Simulation summary

formula, space group, case, method, remark, result
VNi3Se4, P-42m, "+2% biaxial strain in the (001) plane, other dimensions held", HSEsol, -, calculated bandgap energy 0.0 eV
tetragonal Pd4Ge, "P4/nbm, tetragonal", -, PET-OMAD-S (machine-learned potential), -, elastic stiffness c44 32.59 GPa; Hill-averaged Poisson ratio 0.402; aggregate compressional wave velocity VP 4.467 km/s; transverse acoustic velocity vT in polycrystalline form 1.810 km/s; Debye temperature ΘD from the average sound velocity 246.0 K
monoclinic KAlSeTe, "P2_1, monoclinic", -, LAK, doubtful: it includes the strain energy of another functional's geometry, ΔE vs. I212121 order -13.41 meV/atom
tetragonal FePt5Zn4, "P4/mmm, tetragonal", -, MACE-MPA-0 (machine-learned potential), -, lowest zone-centre optic mode frequency (negative when imaginary) 39.38 cm-1